{"compound": "bare InAs(110)", "system": "surface In atom (bonded to 3 As, and to F of the adsorbate; 0.4 Å below the adsorbate-free surface's top heavy atom) beside the adsorbed product of the step WF6 → WF5* + F*, coverage 0.64 per nm²", "method": "PBEsol ΔSCF on r2SCAN+rVV10 geometries", "remark": "its lab check passed, but had no case like this; its calibration, in a metal, may not carry over; the product may have lower forms", "core-level In 3d5/2 binding energy (from the vacuum level of the adsorbate-free surface, calibrated to one measured line) [eV]": 448.84}
{"compound": "pristine bixbyite-type In₂O₃(111)", "system": "surface In atom (bonded to 5 O, and to Cl of the adsorbate; 0.8 Å below the adsorbate-free surface's top heavy atom) beside reacted ZrCl4 (split into Cl3Zr (on In and O) and Cl (on In)), θ = 0.56 nm⁻²", "method": "PBEsol ΔSCF on r2SCAN+rVV10 geometries", "remark": "its lab check passed, but had no case like this; its calibration, in a metal, may not carry over; other products may be lower", "core-level In 3d5/2 binding energy (from the vacuum level of the adsorbate-free surface, calibrated to one measured line) [eV]": 449.24}
{"compound": "clean Cu(111)", "system": "In atom (bonded to 3 C, and to 3 Cu of the surface) of intact adsorbed InCp, θ = 1.14 nm⁻²", "method": "RPBE ΔSCF on r2SCAN+rVV10 geometries", "remark": "its lab check passed, but had no case like this; its calibration, in a metal, may not carry over", "core-level In 3d5/2 binding energy (from the Fermi level, calibrated to one measured line) [eV]": 444.30}
{"compound": "non-crystalline InGaZnO₄ carrying 6.9 OH per nm² of surface", "system": "In atom (in C5H8InO3; bonded to 3 O, and to 3 O of the surface) of the adsorbed product of the step O-In(acac)2* + H2O → O-In(OH)(acac)* + Hacac (earlier: In(acac)3 binds at O-H and loses acac as Hacac), θ = 0.86 nm⁻²", "method": "PBEsol ΔSCF on r2SCAN+rVV10 geometries", "remark": "its lab check passed, but had no case like this; one small patch, and a learned potential made the glass; the surface is metastable, as it has a lower form; its calibration, in a metal, may not carry over; the product may have lower forms", "core-level In 3d5/2 binding energy (from the vacuum level of the adsorbate-free surface, calibrated to one measured line) [eV]": 449.06}
{"compound": "clean Co(0001)", "system": "In atom (bonded to 3 Co of the surface) of reacted InCl3 (split into In (on Co) and 3 × Cl (on Co)), θ = 1.19 nm⁻²", "method": "PBEsol ΔSCF on r2SCAN+rVV10 geometries", "remark": "its lab check passed, but had no case like this; its calibration, in a metal, may not carry over; other products may be lower", "core-level In 3d5/2 binding energy (from the Fermi level, calibrated to one measured line) [eV]": 443.89}
{"compound": "InP(110) (clean surface)", "system": "surface In atom (bonded to 3 P, and to N of the adsorbate; 0.2 Å below the adsorbate-free surface's top heavy atom; one of 2 alike) beside reacted Sn(NMe2)4 (split into C6H18N3Sn (on In) and C2H6N (on P)), θ = 0.68 nm⁻²", "method": "HSE06 ΔSCF on r2SCAN+rVV10 geometries", "remark": "its lab check passed, but had no case like this; its calibration, in a metal, may not carry over; other products may be lower", "core-level In 3d5/2 binding energy (from the vacuum level of the adsorbate-free surface, calibrated to one measured line) [eV]": 449.20}